Al3Os2 in I4/mmm, No. 139, isolated 0.22 nm thick (110) slab, thickness of 1 atomic plane; RPBE on rescaled r2SCAN geometries (remark: this method missed its lab check on elements' work functions); work function 4.73 eV
Re in P63/mmc, free-standing 1.25 nm diameter [2-1-10] nanowire, 23 atoms per repeat; r2SCAN meta-GGA (remark: this method missed its lab check on elements' work functions); work function 4.74 eV
TaAs in I41md, free-standing 4.1 nm thick (001) film, 28 atomic layers, unlike faces with the top one Ta-terminated; RPBE on rescaled r2SCAN geometries (remark: this method missed its lab check on elements' work functions; the relaxation wasn't fully converged); work function Φ averaged over both faces 4.45 eV
N(CH3)2* on Al/Cu-terminated η2-CuAl(001) (b < c < a), surface cell area 1.23 nm²; rev-vdW-DF2; work function at a coverage of 0.8 per nm² 3.70 eV; average QTAIM (Bader) charge per adsorbate at 0.8 nm⁻² -0.88 e; work function at a coverage of 1.6 per nm² 3.38 eV; average QTAIM (Bader) charge per adsorbate at 1.6 nm⁻² -0.90 e; work function at a coverage of 5.7 per nm² 3.90 eV; average QTAIM (Bader) charge per adsorbate at 5.7 nm⁻² -0.74 e
N/Ru(10-10) with 13.1 N atoms nm⁻² adsorbed on the originally clean surface, 0.92 nm² surface cell; r2SCAN+rVV10 (remark: a rebuilt layer, which a real surface needn't reach; r2SCAN+rVV10's magnetism here may be an artefact; this method missed its lab check on level shifts); work function 4.96 eV; ΔΦ relative to the unmodified surface 0.10 eV
AlSc in Pm-3m, No. 221, isolated 0.84 nm thick (100) slab, 5-layer slab, Al-terminated on both sides; PBEsol on rescaled r2SCAN geometries (remark: this method missed its lab check on elements' work functions); work function 3.87 eV
NTa2 in P-3m1, No. 164, suspended 0.81 nm diameter [2-1-10]-oriented nanowire, modeled as a periodic Ta8N4 cell of 12 atoms; RPBE on rescaled r2SCAN geometries (remark: this method missed its lab check on elements' work functions); work function 4.07 eV
NbP in I4_1md, No. 109, isolated 1.09 nm thick (112) slab, asymmetric slab of 10 atomic layers, ordered H adlayer (3.4 atoms/nm²) on the Nb-terminated top surface; RPBE on rescaled r2SCAN geometries (remark: this method missed its lab check on elements' work functions); work function Φ averaged over both faces 4.07 eV
W(110) + 0.5 ML O (2×1, 3-fold hollow) + 10.6 F(ads) per nm², 1.13 nm² surface cell; r2SCAN+rVV10 (remark: a rebuilt layer, which a real surface needn't reach; this method missed its lab check on level shifts); work function 6.08 eV; ΔΦ relative to the unmodified surface 0.96 eV
reconstructed C54 TiSi2(001) slab with 0.6 Br per nm² adsorbed, 1.57 nm² surface cell; rev-vdW-DF2//r2SCAN+rVV10 (remark: a rebuilt layer, which a real surface needn't reach); work function 4.67 eV; ΔΦ relative to the unmodified surface 0.08 eV
layer of adsorbed cyclopentadienyl (Cp) on the Al-terminated (10-11) surface of Ni2Al3, surface cell area 1.21 nm²; rev-vdW-DF2; work function at a coverage of 0.8 per nm² 3.84 eV; average QTAIM (Bader) charge per adsorbate at 0.8 nm⁻² -1.93 e; work function at a coverage of 1.7 per nm² 3.89 eV; average QTAIM (Bader) charge per adsorbate at 1.7 nm⁻² -1.89 e; work function at a coverage of 2.5 per nm² 3.76 eV; average QTAIM (Bader) charge per adsorbate at 2.5 nm⁻² -1.55 e
CH3C/θ-CuAl2(101) (Al/Cu-terminated), surface cell area 1.41 nm²; rev-vdW-DF2 (remark: the surface itself rearranges); work function at a coverage of 2.8 per nm² 4.30 eV; average QTAIM (Bader) charge per adsorbate at 2.8 nm⁻² -1.69 e; work function at a coverage of 4.3 per nm² 4.23 eV; average QTAIM (Bader) charge per adsorbate at 4.3 nm⁻² -1.73 e; work function at a coverage of 5.7 per nm² 4.23 eV; average QTAIM (Bader) charge per adsorbate at 5.7 nm⁻² -1.68 e